Task: estimate the r2SCAN result for tetragonal Co-Ni-Al-In compound Co$_2$Ni$_2$AlIn$_3$ (I4mm).
Answer: net magnetic moment 0.3 μB/atom

Q: What does r2SCAN give for FeMoSi2 (P21)?
A: The net magnetic moment is 0.4 μB/atom.

Task: estimate the TPSS result for hexagonal ZrFe$_6$Si$_5$Ge (P$\bar{6}$m2) (remark: not the ground state).
Answer: net magnetic moment 0.6 μB/atom

Task: estimate the rSCAN result for a CsCl-type BeCo(110) slab (3.6 Å thick).
Answer: net magnetic moment 0.7 μB/atom

Task: estimate the PBEsol result for monoclinic AgCrSTe (Cm).
Answer: net magnetic moment 0.8 μB/atom

Task: estimate the rev-vdW-DF2 result for a sheet of 1T-CrTe2 (P-3m1) (5 layers).
Answer: net magnetic moment 0.8 μB/atom

Task: estimate the PBEsol result for an orthorhombic Mn-Co compound MnCo$_3$(110) slab (Pmmm) (8.1 Å thick).
Answer: net magnetic moment 2.0 μB/atom

Task: estimate the WC result for rhombohedral Co$_3$Ge$_2$S$_2$ (R$\bar{3}$m).
Answer: net magnetic moment 0.0 μB/atom